DFT results

PBEsol predicts that Ag2PO4 [Fddd] has a lattice parameter a of 5.270 Å, a b lattice parameter of 11.80 Å and a c of 11.81 Å.
r2SCAN gives I-site Br (site 2 of 2) in a sheet of Bi2STeI2 (substitution level 1/12) a lattice parameter a of 4.279 Å, a b lattice parameter of 7.548 Å, a distance between the outermost atomic planes of 3.961 Å, a ⟨d⟩ from the doped site to its 3 NNs of 3.108 Å and a relative variation of the area per atom of -0.491 %.
r2SCAN predicts that Ge-site Ru in Hf3Ge2 [P4/mbm] (substitution level 1/12) has a lattice parameter a of 7.109 Å, a c of 3.724 Å, a ⟨d⟩ from the doped site to its 9 NNs of 2.758 Å and a change in average atomic volume of 0.352 %.
r2SCAN gives ordered AgGaSe0.5Te1.5 [C2] a lattice parameter a of 13.28 Å, a b lattice parameter of 6.325 Å and a c of 6.243 Å.
r2SCAN predicts that Cu-site Pd (site 4 of 4) in Ag3Cu2 [P4mm] (substitution level 1/16) has a lattice parameter a of 2.890 Å, a c of 18.03 Å, a ⟨d⟩ from the doped site to its 8 NNs of 2.567 Å and a change in average atomic volume of 0.661 %.
r2SCAN predicts that N substituting for P (site 2 of 2) in GaAl5P3Sb3 [Pmm2] (1 in 6) has a lattice parameter a of 4.034 Å, a b lattice parameter of 12.30 Å, a c of 5.621 Å, a ⟨d⟩ from the doped site to its 4 NNs of 2.018 Å and a change in average atomic volume of -5.270 %.
r2SCAN gives Br substituting for Se in pyrite-type MgSe2 [Pa-3] (1 in 16) a lattice parameter a of 6.485 Å, a ⟨d⟩ from the doped site to its 4 NNs of 2.772 Å and a change in average atomic volume of 0.972 %.
PBEsol predicts that MgMnCu2S4 [I-42m] has a lattice parameter a of 5.317 Å and a c of 10.42 Å.
r2SCAN predicts that ordered Sn0.2Si0.3Ge0.5 [Cm] has a lattice parameter a of 13.52 Å, a b lattice parameter of 4.072 Å and a c of 9.981 Å.
HSE06+D3 gives Ga3TeSeS [Cm] a lattice parameter a of 16.99 Å, a b lattice parameter of 3.822 Å, a c of 12.11 Å, a ρ_calc of 4.681 g/cc, an avg. NN distance rNN of 2.434 Å and an angle between the a and c axes of the conventional cell of 126.1 degrees.
r2SCAN predicts that Ag substituting for Cu in V5Cu [C2/m] (1 in 4) has a lattice parameter a of 4.328 Å, a b lattice parameter of 12.09 Å, a c of 3.025 Å, a ⟨d⟩ from the doped site to its 14 NNs of 2.801 Å and a change in average atomic volume of 1.758 %.
r2SCAN predicts that MgNbCo2 [Fm-3m] has a lattice parameter a of 6.024 Å, a ρ_calc of 7.144 g/cc, an avg. NN distance rNN of 2.608 Å and a smallest interatomic separation of 2.608 Å.
PBEsol predicts that Ni-site Fe in MgCu2-type NpNi2 (25% Fe substitution) (remark: doubtful) has a lattice parameter a of 6.904 Å, a ⟨d⟩ from the doped site to its 6 NNs of 2.491 Å and a change in average atomic volume of -1.344 %.
r2SCAN gives Sn-site Li (4-fold site) in ordered Mg1.5Cd0.5SnO3 [Pm] (substitution level 1/4) a lattice parameter a of 6.549 Å, a b lattice parameter of 4.290 Å, a c of 6.388 Å, a ⟨d⟩ from the doped site to its 4 NNs of 2.123 Å and a change in average atomic volume of -3.153 %.
r2SCAN predicts that Hf substituting for Ti in Ag4TiSe4 [I-42m] (1 in 4) has a lattice parameter a of 6.235 Å, a c of 11.67 Å, a ⟨d⟩ from the doped site to its 4 NNs of 2.538 Å and a change in average atomic volume of 1.166 %.
PBEsol predicts that I substituting for Se in Co3Sn2Se2 [R-3m] (1 in 8) has a lattice parameter a of 5.372 Å, a c of 13.74 Å, a ⟨d⟩ from the doped site to its 3 NNs of 2.424 Å and a change in average atomic volume of 2.163 %.